| Compound | Symmetry | Case | Functional | Result |
|---|---|---|---|---|
| TaNbO5 | Pmn21 | -3% (001) biaxial strain | PET-OMat-S (machine-learned potential) | energy relative to the unstrained cell 22.25 meV/atom; mean in-plane stress, positive in tension -8.850 GPa |
| Fe2CoPd2Ni | Amm2 | +3% [010] uniaxial strain, lateral dimensions fixed | PET-OMat-S (machine-learned potential) | energy relative to the unstrained cell 7.129 meV/atom; uniaxial stress, positive in tension 5.802 GPa |
| zinc germanium arsenide | R3m | +1.8% shear, axes [1-100] and [0001] | r2SCAN | energy relative to the unstrained cell 0.757 meV/atom; shear stress 0.589 GPa |
| PbGeTi2O6 | I4mm | -2% (001) biaxial strain | PET-OMat-S (machine-learned potential) | energy relative to the unstrained cell 6.340 meV/atom; mean in-plane stress, positive in tension -3.731 GPa |